Computed values

According to HSE06, an O-site vacancy paired with an interstitial H atom in monoclinic hafnium dioxide (space group P21/c, No. 14) (on the O site with 3 Hf neighbours at a mean 2.08 Å, net spin 0 μB at charge +1 and 1 μB at charge 0) (remark: one charge is never the lowest (negative U); the host also self-traps holes; such energies were too low in their lab check) has a vertical transition energy for radiative hole capture, initial charge state 0 of 4.33 eV.

At the HSE06 level, Ta replacing Ga in β-gallia (on the Ga site with 6 O neighbours at a mean 2.00 Å, net spin 0 μB at charge +2 and 1 μB at charge +1) (remark: the host also self-traps holes; such energies were too low in their lab check) shows a vertical transition energy for radiative hole capture, initial charge state +1 of 2.79 eV.